With r2SCAN+rVV10, we obtain for a free-standing (011) film of 8 cation layers cut from monoclinic (P21/c) Hf0.5Zr0.5O2 (Hf and Zr in alternate planes, with 1 NH3 taken up on each face per 38 Å² cell) (remark: not checked against measurements) a surface energy (mean of both faces, relative to the crystal and free NH3 at 0 K) of 1.12 J/m^2, an energy with respect to the bulk monoclinic (P21/c) phase and isolated NH3 at 0 K of 329.0 meV per cation and a reaction energy per NH3 taken up by the bare film (negative if exothermic) of -1.798 eV.